At the HSE06 ΔSCF on r2SCAN+rVV10 geometries level, a C atom (in C4HF6; bonded to 2 F and C, and to O of the surface) of reacted hexafluorobutadiene (turned into C4HF6 (with H from the slab, on Hf and O)) on hydroxylated monoclinic HfO2(001) surface (7.6 bridging OH/nm²) (coverage 0.95 × 10¹⁴ cm⁻²) (remark: its lab check passed, but had no case like this; other products may be lower) shows a C 1s core ionization energy (relative to the vacuum level of the surface with no adsorbate, calibrated using one experimental peak) of 296.96 eV.
At the HSE06 ΔSCF on r2SCAN+rVV10 geometries level, a C atom (bonded to 3 H and C; one of 2 alike) of intact adsorbed InMe2(OiPr) on α-cristobalite SiO2(101) with 4.9 single silanols per nm² (coverage 0.61 per nm²) (remark: its lab check passed, but had no case like this; at best metastable, as a reacted form is lower) shows a C 1s core ionization energy (relative to the vacuum level of the surface with no adsorbate, calibrated using one experimental peak) of 290.13 eV.